First-principles data

At the an optimally tuned hybrid with spin-orbit coupling level, ordered CuAlTe0.5Se1.5 (C2, monoclinic) shows a calculated band gap of 2.27 eV.